{"formula": "InGaSSe", "sg": "P-6m2", "xc": "DFT (LDA)", "remark": "doubtful: it includes the strain energy of another functional's geometry", "formation energy per atom [eV per atom]": -0.53}
{"formula": "MgCdTi2O6", "sg": "R3", "xc": "DFT-PBEsol", "formation energy per atom [eV per atom]": -2.68}
{"formula": "Ga5P2As3", "sg": "Imm2", "xc": "PET-OMat-S (machine-learned potential)", "formation energy per atom [eV per atom]": -0.36}
{"formula": "Y9Sc2InN12", "sg": "C2/m", "xc": "DFT-PBEsol", "remark": "doubtful: it includes the strain energy of another functional's geometry", "formation energy per atom [eV per atom]": -1.71}
{"formula": "Cu3NbSe2S2", "sg": "Cmm2", "xc": "DFT-PBE", "formation energy per atom [eV per atom]": -0.58}
{"formula": "YTeCl", "sg": "P6_3mc", "xc": "rSCAN", "remark": "doubtful: it includes the strain energy of another functional's geometry", "formation energy per atom [eV per atom]": -1.99}
{"formula": "ZnSiSb2", "sg": "R3m", "xc": "r2SCAN+SOC", "remark": "doubtful: it includes the strain energy of another functional's geometry", "formation energy per atom [eV per atom]": 0.06}
{"formula": "FeCoNi2", "sg": "Pmmm", "xc": "DFT-PBEsol", "formation energy per atom [eV per atom]": 0.10}